DFT results

compound; symmetry; system; theory; remark; result
low-density amorphous structure of InGaZnO4 at 5.24 grams per cubic centimetre; -; "In atom (neighbours O at 2.02, 2.11, 2.11 and 2.19 Å; nearest metal Ga at 3.12 Å; 1.82 Å from the defect) at an O vacancy holding one H (charge 0; as H on metal; the missing O was bonded to 2 In and 1 Zn; nearest metals In at 1.8 Å, In at 1.9 Å, Zn at 2.2 Å, Zn at 2.5 Å and In at 3.5 Å)"; LAK on r2SCAN geometries; "a learned potential made the glass; this form is never the stable one in HSE06"; "atomic s spin population ρs in the PAW sphere 0.017 electrons; spin-up minus spin-down p occupancy of the atom's PAW sphere 0.036 electrons; nd↑ − nd↓ in the atom's PAW sphere 0.011 electrons"
gas-phase reaction cyclo[C(CH3)CH2CH2CH2CH] → cyclo[C(CH3)CHCH2CHCH] + H2; -; -; optB88-vdW//PBE0-D3(BJ); not checked against measurements; ΔH_298K of reaction 85.6 kJ/mol
gas-phase dissociative ionization e⁻ + NiCl2(OMe2) → NiCl(OMe2)⁺ + Cl + 2 e⁻; -; -; r2SCAN-D4//ωB97X-D3(BJ); not checked against measurements; 0 K thermochemical threshold energy 11.00 eV
orthorhombic NbOsTe4; Pmn2_1; structure optimized with r2SCAN, axes chosen so that c > b > a; HSE06; without dispersion, so weakly bound layers or chains may lie too far apart; "ballistic-limit conductance per cross-sectional area, current crossing the (001) plane 0.0541 ×10¹⁵ S/m²; ballistic-limit conductance per cross-sectional area, current crossing the (100) plane 0.212 ×10¹⁵ S/m²; ballistic-limit conductance per cross-sectional area, current crossing the (010) plane 0.0886 ×10¹⁵ S/m²; ballistic-limit conductance per cross-sectional area, current crossing the (110) plane 0.204 ×10¹⁵ S/m²; ballistic-limit conductance per cross-sectional area, current crossing the (101) plane 0.205 ×10¹⁵ S/m²; ballistic-limit conductance per cross-sectional area, current crossing the (011) plane 0.0806 ×10¹⁵ S/m²"
gaseous MoO(cyclo[NSiH2NHSiH2])(OH)Br2; -; -; ωB97X-D3(BJ); -; dipole moment 3.94 D
gaseous LaCl2Br; -; name: bromodichlorolanthanum; ωB97M-V//ωB97X-D3(BJ); -; "Br 4p contribution to the hole orbital after ionisation without geometry relaxation 89 %; Cl 3p contribution to the hole orbital after ionisation without geometry relaxation 7 %; rms radius of the hole orbital for vertical ionization 1.7 angstrom"
abstraction reaction TiF4 + CH3 → TiF3 + CH3F in the gas phase; -; -; CCSD(T)//ωB97X-D3(BJ); "the same calculation in ωB97M-V missed its lab check on activation energies; its basis overbinds saddles with such heavy atoms, so the barrier is probably too low"; ΔH‡(298 K) relative to separated reactants on the doublet surface 147.0 kJ/mol
amorphous Al2O3 with 7.2 OH per nm²; -; "reaction O-H* + HfCl4 → O-HfCl3* + HCl at a full inhibitor layer of (dimethylamino)trimethylsilane (bound by SiMe3(NMe2) + H* → SiC3H9* + C2H7N; 2.7 per nm²), 1.11 nm² cell"; ωB97M-V//r2SCAN+rVV10; "not checked against measurements; one patch of a glass that a learned potential made; the slab has a lower form"; "ETS relative to the separated reactants -0.27 eV; reaction barrier from the adsorbed state 0.81 eV; shift of the transition-state energy by the inhibitor, inhibited less uninhibited surface, each at its best site 1.65 eV; E(adsorbed products) − E(separated reactants) -0.49 eV; reaction energy from the separated reactants to the separated products -0.44 eV"
amorphous In-Ga-Zn-O (In:Ga:Zn = 5:1:3); -; "O atom (neighbours In at 2.10 Å (which has 4 O), In at 2.10 Å (5 O), Zn at 2.12 Å (4 O), In at 2.18 Å (5 O); 2.77 Å from the defect) at an O vacancy (charge +1; the missing O was bonded to 4 In; nearest metals In at 1.9 Å, In at 2.1 Å, In at 2.1 Å, In at 2.5 Å and Zn at 3.2 Å)"; HSE06 on r2SCAN geometries; "a learned potential made the glass; the structure isn't a minimum in HSE06; it may ionize in a larger cell; this form is never the stable one in HSE06"; "atomic s spin population ρs in the PAW sphere 0.008 electrons; spin-up minus spin-down p occupancy of the atom's PAW sphere 0.047 electrons"
F atom elimination from ReO2F2 upon gas-phase electron capture to leave the ReO2F⁻ anion; -; -; PBE0-D3(BJ)//ωB97X-D3(BJ); not checked against measurements; 0 K thermochemical threshold energy 2.08 eV
Al2Lu; Fd-3m; interstitial N; r²SCAN; not checked against measurements; "relative formation energy of N (most stable site = 0) under extreme Al-rich conditions, at which a native defect forms at no energy cost 0.00 eV; relative formation energy of N (most stable site = 0) under extreme Lu-rich conditions, at which a native defect forms at no energy cost 0.00 eV; ΔEf relative to the most stable N site (midpoint chemical potentials) 0.00 eV"
amorphous In-Ga-Zn oxide (In:Ga:Zn = 3:1:1); -; "In atom (with a share of the trapped electrons; neighbours O at 2.21, 2.27, 2.40 and 2.50 Å; nearest metal Zn at 2.63 Å; 2.54 Å from the defect) at interstitial H (charge -1; as a hydroxyl; nearest metals In at 2.5 Å, Zn at 2.7 Å, In at 2.7 Å, In at 2.8 Å and Zn at 3.1 Å)"; r2SCAN ΔSCF; "not checked against measurements; a learned potential made the glass; it may ionize in a larger cell; metals trap two of the electrons, and in HSE06 such forms are almost never as stable as charge +1; without the cell's charged background, about 0.2 eV higher per unit of positive charge"; In 3d chemical shift in binding energy, referenced to the average of all In sites in the defect-free film -0.45 eV
bare Cu(111) surface; -; "TaCl5 adsorbed on a full inhibitor layer of aniline (bound by aniline → C6H6N* + ½ H2; 5.4 per nm²), 1.48 nm² of surface per supercell"; transition-state theory on optB88-vdW//r2SCAN+rVV10; "not checked against measurements; with estimated vibrations"; log10 of the molecular desorption rate constant in s⁻¹ at 250 °C 13.0
gaseous Mo(NtBu)2; -; name: bis(tert-butylimido)molybdenum; B2GP-PLYP-D3(BJ)//ωB97X-D3(BJ); "not checked against measurements; a ground state's spin is unsure"; "vertical ionization potential 6.09 eV; EA_adiab 1.11 eV"
the gas-phase addition VOCl3 + BH3 → VH(BH2O)Cl3; -; -; r2SCAN-D4//ωB97X-D3(BJ); not checked against measurements; 298 K reaction enthalpy -23.3 kJ/mol
wurtzite AlN; P6_3mc; N antisite on the Al site, spin-polarized, total moment 0 μB at charge state +2 and 1 μB at charge state +1; DD-r2SCAN; -; "ΔQ (+2/+1) 3.59 amu^½ Å; maximum ionic displacement between the +2 and +1 charge states 0.55 angstrom"